1. RuTiBiO6 (space group P312, #149): r2SCAN and HSE06 highest polar longitudinal frequency 716 cm-1
2. Mo2ZrO8 (space group P-3m1, #164): r2SCAN and r2SCAN+rVV10 highest polar longitudinal frequency 1017 cm-1
3. zircon-type CrEuO4: PBEsol+U highest polar longitudinal frequency 985 cm-1
4. Ru7Sr2O18 (space group P-1, #2): PBEsol+U highest polar longitudinal frequency 777 cm-1
5. V4O7F5 (space group P1): r2SCAN+U and HSE06 highest polar longitudinal frequency 1057 cm-1
6. C4H14F5N2Sc (space group Ibam, #72): r2SCAN and r2SCAN+rVV10 highest polar longitudinal frequency 3492 cm-1
7. SrMoB2O6 (space group R-3, #148): r2SCAN+U and HSE06 highest polar longitudinal frequency 1381 cm-1
8. Ag2CdSiTeSe3 (space group Cm): r2SCAN and r2SCAN+rVV10 highest polar longitudinal frequency 420 cm-1
9. Ag2CuAsS4 (space group I-4): DFT-r2SCAN highest polar longitudinal frequency 363 cm-1
10. Hf3O3N2 (space group Cmcm): DFT-r2SCAN highest polar longitudinal frequency 780 cm-1
11. Mn2PO4Cl (space group Pna2_1, #33): r2SCAN+U and HSE06 highest polar longitudinal frequency 1104 cm-1
12. SnBa2OF6 (space group Cc, #9): DFT-r2SCAN highest polar longitudinal frequency 832 cm-1
13. Na2Cd(SO4)2·4H2O (space group P2_1/c, #14): DFT-r2SCAN highest polar longitudinal frequency 3515 cm-1
14. LuSBr (space group Pmmn, #59): r2SCAN and r2SCAN+rVV10 highest polar longitudinal frequency 348 cm-1
15. Au2O3 (space group Fdd2, #43): DFT-r2SCAN highest polar longitudinal frequency 657 cm-1
16. SiSe2 (space group P2_1/c, #14): r2SCAN and r2SCAN+rVV10 highest polar longitudinal frequency 486 cm-1
17. orthorhombic RbClO4: DFT-r2SCAN highest polar longitudinal frequency 1194 cm-1
18. AgSeO4 (space group C2/c, #15): r2SCAN and HSE06 highest polar longitudinal frequency 890 cm-1
19. Sc2BaF8 (space group C2/m, #12): DFT-r2SCAN highest polar longitudinal frequency 546 cm-1
20. luzonite-type Ga3InP4: DFT-r2SCAN highest polar longitudinal frequency 379 cm-1
21. IrNbSe4 (space group Cm, #8): r2SCAN and r2SCAN+rVV10 highest polar longitudinal frequency 325 cm-1
22. CdZn3Se4 (space group P-4m2): r2SCAN and r2SCAN+rVV10 highest polar longitudinal frequency 243 cm-1
23. C5H5Cs (space group Pnma): r2SCAN and r2SCAN+rVV10 highest polar longitudinal frequency 3215 cm-1
24. petedunnite (ZnCaSi2O6) (space group C2/c, #15): DFT-r2SCAN highest polar longitudinal frequency 1124 cm-1
25. Sr4Se3S (space group R-3m, #166): r2SCAN and r2SCAN+rVV10 highest polar longitudinal frequency 263 cm-1
26. HgMgS2 (space group P-4m2, #115): DFT-r2SCAN highest polar longitudinal frequency 382 cm-1
27. FeCo3La4O12 (space group P-1, #2): r2SCAN+U and HSE06 highest polar longitudinal frequency 701 cm-1
28. ZrSrO3 (space group Imma, #74): DFT-r2SCAN highest polar longitudinal frequency 725 cm-1
29. monoclinic AlGaO3 (space group C2/m, #12): DFT-r2SCAN highest polar longitudinal frequency 851 cm-1
30. LaBi3Ti3O12 (space group Pc): DFT-r2SCAN highest polar longitudinal frequency 859 cm-1
31. NaLiB2N2H10 (space group P-1): DFT-r2SCAN highest polar longitudinal frequency 3532 cm-1
32. MgB2F8 (space group C2/m, #12): r2SCAN and r2SCAN+rVV10 highest polar longitudinal frequency 1320 cm-1